GGA-PBEsol predicts that LaMnCoP2 [I-4m2] has a bulk modulus K of 131 GPa. rev-vdW-DF2 predicts that PbHgS2 [P3m1, #156] has a me* of 0.17 mₑ.